First-principles data

## amorphous form of Ga2O3, O atom (neighbours Ga at 1.83 Å (which has 4 O), Ga at 1.92 Å (6 O), Ga at 1.97 Å (5 O); 2.5 Å from the defect) at interstitial H (charge -1; as H on metal; nearest metals Ga at 1.6 Å, Ga at 2.0 Å, Ga at 2.7 Å, Ga at 2.8 Å and Ga at 3.2 Å)
DFT (r2SCAN) results
remark: such values missed their lab check; a learned potential made the glass; usually not the lowest form at this charge; the sign means little, as η is near 1
¹⁷O quadrupolar coupling constant C_Q: -2.36 MHz
electric-field-gradient (EFG) asymmetry η: 0.99

## H interstitial near the GeO2–Ge(001) interface, 2.4 Å into the amorphous GeO2 from interface 1, bonded to 1 O at charge +1, bonded to 1 O at charge -1
DFT (r2SCAN) results
remark: one site in one model; one charge is only metastable; the H stays a proton, with its electrons on the stack's own atoms; the same calculation in HSE06 missed its lab check
Et − Ev (0/-1), Ge: -0.16 eV

## Ta2AlC (space group P63/mmc), H migration by the interstitial mechanism, no tunneling, in the slowest direction, along [001]
r2SCAN+rVV10 + harmonic transition-state theory on rescaled r2SCAN geometries and vibrations results
remark: not checked against measurements
base-10 logarithm of the diffusivity D (m²/s) at 100 °C: -41.7
base-10 logarithm of the diffusivity D (m²/s) at 400 °C: -25.3
base-10 logarithm of the diffusivity D (m²/s) at 800 °C: -17.8
diffusion Ea (local Arrhenius slope, 400 °C): 2.71 eV
log₁₀ of the diffusivity prefactor in m²/s at 400 °C: -5.1

## Si(001)-(2×1) with SB steps having rebonded edges and H passivation away from the reaction site, reaction AsH3(g) → AsH2* + H* (dissociative adsorption) at the two atoms of the upper terrace's last dimer (bare Si and bare Si), 4.73 nm² cell
rev-vdW-DF2//r2SCAN+rVV10 results
remark: not checked against measurements
adsorption energy before reaction (negative if bound): -0.57 eV
energy change on going from the separated reactants to the product: -2.29 eV

## gas-phase dissociative electron attachment e⁻ + c-C4H2F4 → C4H2F3⁻ (SMILES F[C]1C=CC1(F)F) + F, parent molecule: 3,3,4,4-tetrafluorocyclobutene
ωB97M-V//ωB97X-D3(BJ) results
remark: not checked against measurements
thermodynamic energy threshold E_thr at 0 K: 3.79 eV

## the Σ77 (8-23)[11-2] symmetric tilt grain boundary in CsCl-type RuAl
DFT (r2SCAN) results
d_min(Al-Al): 2.52 Å
nearest-neighbor Al-Ru distance (shortest): 2.38 Å
d_min(Ru-Ru): 2.29 Å

## gas-phase reaction BCl3(SMe2) → BCl3 + Me2S
r2SCAN-D4//PBE0-D3(BJ) results
remark: this method missed its lab check
BDE_298: 67.1 kJ/mol

## HfZrO4 (space group P-1), sodium substitutional on hafnium (NaHf), an ordered alloy
DFT (r2SCAN) results
remark: this charge state isn't settled
Bader charge on Na for defect charge state q = +1: 0.86 e
Bader charge on Na for defect charge state q = -1: 0.87 e
Bader charge on Na for defect charge state q = -3: 0.87 e